DFT results

Crystal  Symmetry  System  Method  Result
MgSe2O5  Pbcn  at 300 K  DFT-r2SCAN  a-axis κ_ph within one 100 nm crystallite 2.8 W/(m K); κ_L along b in a single 100 nm grain 1.8 W/(m K); κ_L along c in a single 100 nm grain 2.3 W/(m K)
tetragonal Ge1 N4 Si1 Zn2  I-42m  mobile electrons  r²SCAN with spin–orbit coupling  maximum power factor divided by relaxation time at 300 K 2.1 ×10¹⁰ W/(m K² s); maximum power factor divided by relaxation time at 600 K 5.9 ×10¹⁰ W/(m K² s); maximum power factor divided by relaxation time at 900 K 11 ×10¹⁰ W/(m K² s)
tetragonal As1 Cr1 O1 Si1  P4/nmm  -  DFT-r2SCAN  E_form -0.66 eV atom⁻¹
trigonal Ga1 O6 Te1 Y1  P-31c  -  DFT-r2SCAN  band center of the strongest IR absorption 504 1/cm; infrared intensity I_IR of the strongest IR-active phonon 1728 km/mol; total intensity of the IR-active modes 6667 km/mol; ω_LO,max 752 1/cm